Calculations on Pt(MeCp)Me3 adsorbed on Mo(110), with half a layer of O in threefold hollows (2×1) (undissociated, 0.89 molecules/nm²) with r2SCAN+rVV10 yield a shortest nonbonded distance from adsorbate C to surface Mo of 3.06 Å, a largest change in Pt-C bond length on adsorption of 0.036 Å and a largest change in C-C bond length on adsorption of 0.017 Å.